Calculated properties

[transition-state theory on PBEsol with r²SCAN+rVV10's prefactor] one adsorbed Cr atom on an Ag(100) substrate (remark: the same calculation in r2SCAN+rVV10 missed its lab check on barriers): adatom hop rate per path along the easy diffusion direction at 25 °C = 2300 s⁻¹, adatom hop rate per path along the easy diffusion direction at 100 °C = 160000 s⁻¹, adatom hop rate per path along the easy diffusion direction at 250 °C = 2.1e+07 s⁻¹, adatom hop rate per path along the easy diffusion direction at 400 °C = 3e+08 s⁻¹
[transition-state theory on r²SCAN+rVV10] one adsorbed B atom on an W(110) substrate (remark: this method missed its lab check on barriers): adatom hop rate per path along the easy diffusion direction at 25 °C = 6.3e-08 s⁻¹, adatom hop rate per path along the easy diffusion direction at 100 °C = 0.00069 s⁻¹, adatom hop rate per path along the easy diffusion direction at 250 °C = 28 s⁻¹, adatom hop rate per path along the easy diffusion direction at 400 °C = 10000 s⁻¹